Computed values

With DD-RSH-CAM, we obtain for a Ce substitutional on Zr in ZrSiO<sub>4</sub> (zirconium silicate) (I4<sub>1</sub>/amd, No. 141) (remark: this charge state isn't settled) a distance between Ce and its nearest neighbor O in the +2 charge state of 2.13 Å, a magnitude of the Ce displacement from its lattice site for defect charge +2 of 0.24 Å, a distance between Ce and its nearest neighbor O in the +1 charge state of 2.19 Å, a magnitude of the Ce displacement from its lattice site for defect charge +1 of 0.09 Å, a distance between Ce and its nearest neighbor O in the 0 charge state of 2.23 Å and a magnitude of the Ce displacement from its lattice site for defect charge 0 of 0.00 Å.